formula	space group	case	lab value	method	remark	result
ScAlO3 perovskite	Pnma	-	density = 4.28 g/cm³ (perovskite)	HSEsol	-	computed direct band gap 6.81 eV; crystal density 4.39 g/cm^3; energy relative to competing phases 13 meV atom⁻¹
triclinic Ag5CuV2O8	#1	-	-	HSE06	-	computed band gap including spin-orbit coupling 1.85 eV
half-Heusler LiMgSb	#216	(211) face	-	r2SCAN	-	surface energy γ 0.71 J/m2
cubic Ga17As15	#217	-	-	r2SCAN+rVV10	-	crystal density 5.30 g/cm^3; energy relative to competing phases 47 meV atom⁻¹; atomization energy per atom 3.41 eV atom⁻¹; density of states at the Fermi energy 0.18 per eV per atom
monoclinic LaNbO4	#14	(011) face	-	r2SCAN+rVV10	-	surface energy γ 1.13 J/m2
monoclinic TcB3O8	#4	-	-	r2SCAN+rVV10	-	net magnetic moment μ 0.00 μ_B/atom
monoclinic Na2DyReO6	#14	-	-	r2SCAN	4f moments left out	net magnetic moment μ 0.00 μ_B/atom
tetragonal HgZnSi2As4	#82	(110) face	-	r2SCAN	-	surface energy γ 0.63 J/m2
SrBiCuS3	Cmcm	-	-	HSE06	-	computed direct band gap 2.41 eV
tetragonal Ag3Mg8InGa4Se16	#115	-	-	HSEsol	-	crystal density 4.38 g/cm^3; energy relative to competing phases 72 meV atom⁻¹
CaGeSiO5	C2/c	-	-	r2SCAN	-	shear elastic modulus 68.4 GPa; modulus of elasticity 179 GPa
tetragonal Ta4Co8Ga3Al	#139	-	-	r2SCAN	-	shear elastic modulus 110 GPa; modulus of elasticity 283 GPa
triclinic ZrTi8Si15O48	#1	-	-	r2SCANh	-	crystal density 3.26 g/cm^3; energy relative to competing phases 52 meV atom⁻¹
Tl4MoO5	I-4	-	-	r2SCAN	-	formation energy from the elements -1.35 eV atom⁻¹
Ti2W2N5	P-3m1	(0001) surface	-	r2SCAN	-	work function 7.14 eV
monoclinic Sn4O7(NO3)2	#4	-	-	rev-vdW-DF2	-	crystal density 4.79 g/cm^3; energy relative to competing phases 76 meV atom⁻¹